DFT results

crystal, space group, theory, computed E_g^dir [eV], computed energy gap including spin-orbit interaction [eV]
C12H7Br3O, P-1, HSE06, 4.48, 4.43